First-principles data

MoCl5 adsorbed on Mo(110) precovered with 14.3 Al per nm² (1.12 nm² cell) was studied in r2SCAN+rVV10//rev-vdW-DF2 (remark: the same calculation in rev-vdW-DF2 missed its lab check on clean surfaces; it may split as it lands; an adsorbed state may be short-lived), where its weakening of adsorption relative to the clean surface (positive if weaker) equals 2.14 eV.
chd adsorbed on Ru(0001) precovered with 0.6 cymene per nm² (1.59 nm² cell, chd: 1,3-cyclohexadiene, cymene: p-cymene) was studied in optB88-vdW//rev-vdW-DF2 (remark: the same calculation in rev-vdW-DF2 missed its lab check on clean surfaces; the clean surface's cell may differ in width), where its weakening of adsorption relative to the clean surface (positive if weaker) equals 0.25 eV.
CH₂ adsorbed on the Ir(111) surface precovered with 7.8 × 10^14 Cl atoms/cm² (1.03 nm² cell) was studied in r2SCAN+rVV10//rev-vdW-DF2 (remark: the same calculation in rev-vdW-DF2 missed its lab check on clean surfaces; the layer rearranges into a higher form than its reference, and a lower one may exist; an adsorbed state may be short-lived; the search may have missed a lower arrangement of the layer), where its weakening of adsorption relative to the clean surface (positive if weaker) equals 0.83 eV.
O3 adsorbed on Rh(211) precovered with 1.7 hfac per nm² (1.78 nm² cell, hfac: hexafluoroacetylacetonate) was studied in RPBE//rev-vdW-DF2 (remark: the same calculation in rev-vdW-DF2 missed its lab check on clean surfaces; it may split as it lands; an adsorbed state may be short-lived; the layer has a lower arrangement that the search missed; the search may have missed a lower arrangement of the layer; the clean surface's cell may differ in width), where its weakening of adsorption relative to the clean surface (positive if weaker) equals 0.06 eV.